rev-vdW-DF2 run on reaction Pt(CH3)2(cod)* → Pt(CH3)(cod)* + CH3* on Si-terminated PtSi(011) (axes b < a < c), cod: 1,5-cyclooctadiene (remark: it probably has a faster way to split; DFT didn't follow the whole path) finished: length of the breaking Pt-C bond in the transition state = 2.29 Å, ν‡ (magnitude of the imaginary frequency, fixed slab) = 56 cm-1, Bader charge on the adsorbate in the transition state (net) = -1.06 e, zero-point energy correction to the forward activation energy = -0.01 eV